threefold-coordinated F adjacent to two Sc atoms in 2.3 nm HfO2 on 1 nm SiO2 with a +0.2 V dipole was studied in VASP (HSE06 single points, Freysoldt), where its binding energy equals 0.888 eV, its log₁₀(ΔV_th/mV) equals -1.33, its log₁₀ of the leakage current density through the gate stack in A/cm² equals -2.59 and its log₁₀ of the random telegraph signal (RTS) noise in µV equals 2.01.